Simulation summary

[r²SCAN-D4//ωB97X-D3(BJ)] gas-phase dissociative electron attachment e⁻ + SiH2(NEtMe) → SiH(NEtMe) + H⁻ (remark: not checked against measurements): thermodynamic energy threshold E_thr at 0 K = 1.68 eV
[CCSD(T)//ωB97X-D3(BJ)] gas-phase dissociative ionization e⁻ + AlH(NMe3) → AlH + NMe3⁺ + 2 e⁻ (remark: not checked against measurements): thermodynamic energy threshold E_thr at 0 K = 8.57 eV
[ωB97M-V//ωB97X-D3(BJ)] gas-phase dissociative ionization e⁻ + SiMe2(nPr) → SiMe2 + nPr⁺ (rearranged) + 2 e⁻ (remark: not checked against measurements): thermodynamic energy threshold E_thr at 0 K = 9.48 eV
[B2GP-PLYP-D3(BJ)//ωB97X-D3(BJ)] NH2⁻ formation from GeH3(NH2) by gas-phase DEA with loss of neutral GeH3 (remark: not checked against measurements): thermodynamic energy threshold E_thr at 0 K = 2.89 eV